{"formula": "SiO2(101) (α-cristobalite, 4.9 single silanols/nm²)", "case": "band of the Si-O stretch of OH bonded to Si (2 modes per cell) at the reacting site after the step Ge-O-H* + Hf(NMe2)4 → Ge-O-Hf(NMe2)3* + HNMe2 (earlier: GeCl4 binds at O-H and loses Cl as HCl, then H2O replaces the grafted group's Cl with OH, releasing HCl (three times)), 1.6 nm² cell", "xc": "rev-vdW-DF2", "remark": "the product may have lower forms", "mean bond distance of the stretching bonds [angstrom]": 1.632}